Simulation summary

GaFeMn2 [P4/mmm] by HSE06 hybrid DFT (remark: doubtful: it relaxed to a cell whose proportions differ from the given one's by over 8%) → elastic constant C13 66.20 GPa, elastic constant C33 139.6 GPa, elastic constant C44 83.34 GPa, largest spin moment on one atom 4.162 μB, Poisson's ratio (Hill average) 0.212, longitudinal speed of sound in a polycrystal 5.137 km/s
cubic perovskite ZrBaO3 by HSE06 hybrid DFT → highest zone-centre vibration of the computed cell 811.7 cm⁻¹
AuRu2Ti3 [P4/mmm] by DFT (PBEsol) → elastic constant C33 225.6 GPa, elastic constant C44 79.93 GPa, Drude plasma energy (mean over directions) 4.231 eV, Drude plasma energy (in the basal plane) 4.608 eV, Drude plasma energy (along c) 3.352 eV, resistivity times mean free path, ρλ (mean over directions) 10.61 10⁻¹⁶ Ω m²
quaternary Heusler SnNiCoMn, -1% biaxial strain in the (001) plane by HSE06 hybrid DFT → calculated band gap 0.0 eV
Mo2SeTe3 [Pm], -1.5% uniaxial strain along [100] by vdW-DF2 → density of states within about 0.2 eV of the Fermi level 0.249 states/eV per atom, energy relative to the unstrained cell 1.954 meV/atom, uniaxial stress, positive in tension -1.499 GPa
BaMgO2 [P4/nmm], at 12 GPa by DFT-LDA → calculated band gap 2.7 eV
PdZr2Si2 [Immm] by HSE06 hybrid DFT → volume 17 Å³/atom
BaSb2O6 [P4/mmm], -1% biaxial strain in the (001) plane by PET-OMAD-S (machine-learned potential) (remark: without LO-TO splitting) → top optical phonon 868 cm-1